Simulation summary

At the TASK level, PtCoSi (P4/nmm) shows a density of states within about 0.2 eV of the Fermi energy of 0.684 states/eV per atom. At the HSE06 level, InCuMg2Se4 (I-4) (at 6 GPa) shows a computed minimum direct energy gap of 2.276 eV and a mh* (harmonic average over directions) of 0.461 m0. According to HSE06, Co4CaSrC4 (I422) (on the lattice of SrCaCo4N4) has a computed energy band gap of 0.00 eV. At the PBEsol+DMFT level, CuZnSi2O6 (R3) shows a largest paramagnetic-state d-shell local moment at long times of 0.930 μ_B and a largest instantaneous d-shell magnetic moment of 0.966 μ_B. According to HSE06, Ba4GeBr10 (I4/m) has an effective mass of electrons of 1.46 m0. According to HSE06+D3, C4H7BrINS2 (Cc) (-1.5% uniaxial strain along [100]) has a computed energy band gap of 3.66 eV. At the LDA (VWN) level, HfPt2Al (Fm-3m) shows a density of states within about 0.2 eV of the Fermi energy of 0.531 states/eV per atom and a mean Fermi speed of 6.483 10⁵ m/s. At the PBEsol level, Ti2Si3C5 (I-4m2) (remark: doubtful: the gap is so narrow that the bands may be inverted) shows a mh* (harmonic average over directions) of 0.676 m0.